| formula | symmetry | case | method | remark | E_vac − E_CBM [eV] |
|---|---|---|---|---|---|
| ZrP2O7 | Pnnm, #58 | (001) slab, 10.9-Å-thick slab | HSE06 | - | 4.8 |
| LaFI2 | P6_3/mmc, #194 | two-dimensional crystal, 1L | rVV10 | - | 3.9 |
| SrNiTeO6 | P312, #149 | (11-20) slab, 7.5-Å-thick slab | HSE06 | doubtful: the cells may be in different spin or electronic states, so their differences needn't come from the stated change | 5.4 |
| Mg2SeTe | R3m, #160 | (11-20) slab, 15.3-Å-thick slab | LDA | - | 3.9 |
| Mg2Zn3S4Se | I-4m2 | (100) surface, 5.8 Å film | HSE06 | - | 3.1 |
| BaZnSe2 | P4_2/m, #84 | (101) slab, 4.3-Å-thick slab | r2SCAN | - | 2.6 |
| SrFeO6I | P312, #149 | (11-20) slab, 5.2-Å-thick slab | HISS | not the ground state | 5.1 |
| RbLi2BiCl6 | R-3, #148 | (11-20) slab, 6.6-Å-thick slab | EV93 | doubtful: the cells may differ in a second way, such as a distortion that only some of them made, so their differences needn't come from the stated change | 3.0 |
| Pb5Se3Te2 | Immm, #71 | (010) slab, 9.4-Å-thick slab | HSE06 | - | 3.6 |
| HfZrSn2S8 | - | thin (100)-oriented layer, roughly 12 Å in thickness, outermost S sites occupied by Se | HISS | - | 5.2 |
| Cd5SSeTe3 | Cm, #8 | (010) slab, 6.7-Å-thick slab | TM | - | 3.8 |
| SnGeSSe | P2_1/m, #11 | two-dimensional crystal, 1L | r2SCAN+rVV10 | - | 3.8 |
| CdAs2 | P2_1/c, #14 | (001) slab, 8.2-Å-thick slab | r2SCAN | doubtful: the cells may differ in a second way, such as a distortion that only some of them made, so their differences needn't come from the stated change | 4.0 |
| MgPbS2 | R-3m, #166 | (11-20) slab, 7.8-Å-thick slab | r2SCAN | - | 3.0 |
| K2CaBr4 | - | thin (100)-oriented layer, ~12 Å thick, indexed on the ordered crystal's axes, outermost Br replaced by Cl | rev-vdW-DF2 | - | 2.0 |
| HfTiSnS6 | Cm, #8 | two-dimensional crystal, 2 layers thick | HSE06+D3(BJ) | doubtful | 5.6 |